First-principles data

crystal	space group	case	method	remark	calculated band gap [eV]
KPbSeI	R3m	-	r2SCAN+SOC	-	1.99
BeZnSi2Bi4	I-4, No. 82	-	r2SCAN	-	0.00
D022 TaPd3	I4/mmm	+2.4% uniaxial strain along [100]	HSE06	-	0.00
Zn3Cd3S2Te4	P3m1, No. 156	+1.12% shear strain between [1-100] and [0001]	CAM-B3LYP	-	3.38
CoKTe2	R3m, No. 160	-	ωB97X	-	4.59
CoSi	R-3m	-	r2SCAN	-	0.00
AuRb2Br	R-3m, No. 166	on the lattice of Rb2AuCl	DD-RSH-CAM	-	4.18
SnGe2Si5	P-42m, No. 111	-1% uniaxial strain along [001]	r2SCAN	-	0.27
Cd2CoO3	Cc, No. 9	-	optB86b-vdW	not the ground state	0.00
TlCaSCl	R3m, No. 160	-	DD-PBE0	-	3.81
TiGeO4	F-43m, No. 216	-	HSE06	-	6.18
GaB2P3	P3m1, No. 156	at 8 GPa	B3PW91	-	0.97